When Co(CO) adsorbed on Al/Co-terminated CoAl(110) precovered with 6.6 Al(CH3) per nm² (0.91 nm² cell) is calculated with rev-vdW-DF2, the nearest surface Al distance from adsorbate Co is 2.39 Å, the shortest cobalt-cobalt bond from adsorbate to surface is 2.68 Å, the Co–C bond length in the adsorbate is 1.72 Å and the C–O bond length in the adsorbate is 1.17 Å.